Task: estimate the RPBE on r²SCAN geometries result for migration of the Na interstitial in ZrC (zirconium carbide) (Fm-3m, no. 225) (remark: not checked against measurements).
Answer: migration barrier (in all three dimensions) 1.56 eV and solution energy at the highest saddle (against bulk Na) 9.08 eV

Task: estimate the DFT-r2SCAN result for Pd migration by the interstitial mechanism in Mo3Si (Pm-3n) (remark: not checked against measurements).
Answer: migration barrier (in all three dimensions) 1.37 eV and solution energy at the highest saddle (against bulk Pd) 7.43 eV

Q: What does RPBE on r²SCAN geometries give for Mo diffusing by the vacancy mechanism in TaB₂ (tantalum diboride) (P6/mmm, no. 191) (on Ta's site, paired with a vacancy of Ta) (remark: not checked against measurements; activation energies built on it missed their lab check)?
A: The migration barrier (within the (001) plane) is 5.37 eV, the upper bound on the migration barrier (in all three dimensions) is 7.74 eV and the top of the highest hop in which the guest moves (above the lowest guest-vacancy pair) is 4.68 eV.

Task: estimate the DFT-r2SCAN result for migration of the Mo interstitial in wurtzite beryllium oxide (P6₃mc, no. 186) (path: the lowest for long-range travel within one plane, charge +2) (remark: not checked against measurements).
Answer: migration barrier 1.66 eV and migration volume (positive if pressure raises the barrier) -0.8 Å³